First-principles data

At the HSE06+rVV10 on r2SCAN+rVV10 geometries level, single Ti atom on freestanding pristine hexagonal bilayer SiO2 (landing site, 84 atoms in the sheet supercell) shows a highest filled level relative to the vacuum (on the atom's side) of -3.41 eV and a lowest empty level relative to the vacuum (on the atom's side) of -2.54 eV. According to HSE06+rVV10 on r2SCAN+rVV10 geometries, one Sn atom on free-standing monolayer 1H-MoS2 with two S vacancies, one in each face and as close as they can be (where it lands, in a periodic sheet of 79 atoms) has a highest filled level relative to the vacuum (on the atom's side) of -5.79 eV and a lowest empty level relative to the vacuum (on the atom's side) of -4.75 eV. At the r2SCAN+rVV10 level, single Cd atom on freestanding pristine monolayer 1T-PtSe2 (landing site, 48 atoms in the sheet supercell) shows a highest filled level relative to the vacuum (on the atom's side) of -5.25 eV and a lowest empty level relative to the vacuum (on the atom's side) of -4.10 eV. According to HSE06+rVV10 on r2SCAN+rVV10 geometries, one Au atom on free-standing monolayer 1H-MoTe2 with two Te vacancies, one in each face and as close as they can be (where it lands, in a periodic sheet of 61 atoms) has a highest filled level relative to the vacuum (on the atom's side) of -4.99 eV and a lowest empty level relative to the vacuum (on the atom's side) of -3.81 eV. According to HSE06+rVV10 on r2SCAN+rVV10 geometries, one Nb atom on a free-standing h-BN monolayer with a four-atom vacancy (one B atom plus its three nearest neighbors removed) (landing site, 68 atoms in the sheet supercell) has a highest filled level relative to the vacuum (on the atom's side) of -4.15 eV and a lowest empty level relative to the vacuum (on the atom's side) of -2.31 eV. At the HSE06+rVV10 on r2SCAN+rVV10 geometries level, one Na adatom on freestanding monolayer h-BN with a single V_B, in-plane lattice expanded by 4% biaxially (landing site, 71 atoms in the sheet supercell) shows a highest filled level relative to the vacuum (on the atom's side) of -5.78 eV and a lowest empty level relative to the vacuum (on the atom's side) of -3.73 eV. According to r2SCAN+rVV10, single Au atom on freestanding pristine monolayer 1T-PtS2 (landing site, 48 atoms in the sheet supercell) (remark: the spin state depends on the k-mesh) has a highest filled level relative to the vacuum (on the atom's side) of -5.44 eV and a lowest empty level relative to the vacuum (on the atom's side) of -5.12 eV. According to HSE06+rVV10 on r2SCAN+rVV10 geometries, single Fe atom on freestanding pristine monolayer 1T-HfS2 (landing site, 48 atoms in the sheet supercell) has a highest filled level relative to the vacuum (on the atom's side) of -5.68 eV and a lowest empty level relative to the vacuum (on the atom's side) of -4.65 eV.